1. wurtzite ZnO (space group P63mc), Na on Zn's site next to Na on Zn's site, charge -1, spin 1/2, about Cs symmetry, nucleus: Zn with 4 O at 1.94 to 1.98 Å, 1.98 Å from the atom with the most spin, mean of 2 alike: DD-PBE0 on HSE06 geometries (remark: the isotropic part lacks core polarization) isotropic part of the zinc-67 hyperfine coupling -17.0 MHz, ⁶⁷Zn anisotropic hyperfine constant b (A∥ = a + 2b) -1.88 MHz